{"formula": "intermetallic Ni2AuCuPb4", "sg": "P2/m, monoclinic", "xc": "PBEsol", "volume [Å³ per atom]": 20.3}